Q: What does r2SCAN+rVV10 give for polar o-ZrO₂ co-doped on the cation sublattice with Sc (6.25%) and Nb (6.25%) (zero stress, single Zr₂₈Sc₂Nb₂O₆₄ SQS, homogeneous polarization switching via Pbcm, O ions crossing the cation planes)?
A: The average relative displacement of anions and cations on polarization reversal is 0.696 Å and the effective charge per anion over the polarisation reversal path is -2.02 e.

Q: What does HSE06 on r2SCAN geometries give for an In atom (bonded to 6 O; 3.86 Å from the defect) at an O vacancy holding one H (charge +1; as H on metal; the missing O was bonded to 3 In; nearest metals In at 2.0 Å, In at 2.0 Å, In at 2.2 Å, Ga at 3.5 Å and Zn at 3.7 Å) in amorphous oxide with a metal composition of In:Ga:Zn = 3:1:2 (remark: such values missed their lab check, which had only other elements; a learned potential made the glass; the sign means little, as η is near 1)?
A: The ¹¹⁵In NMR quadrupolar coupling parameter C_Q is -177 MHz.

Task: estimate the RPBE result for magnesium substituting for aluminum (Mg(Al)) in CuAl [C2/m] (Al 2d site, unit cell with β = 125°) (remark: not checked against measurements).
Answer: E_f − E_f,min for Mg sites, Cu-rich limit bounded by zero native defect formation energy 0.20 eV, E_f − E_f,min for Mg sites, Al-rich limit bounded by zero native defect formation energy 0.20 eV and defect formation energy relative to the lowest-energy Mg site, with chemical potentials halfway between their extremes 0.20 eV

Q: What does r2SCAN-D4//ωB97X-D3(BJ) give for the gas-phase dissociative electron attachment e⁻ + Mo(MeCp)(NO) → Mo(MeCp)⁻ + NO (remark: not checked against measurements; a ground state's spin is unsure)?
A: The thermochemical threshold at 0 K is 2.80 eV.